HSE06 run on BaTiSiO5 (P21/c) finished: calculated bandgap energy = 5.26 eV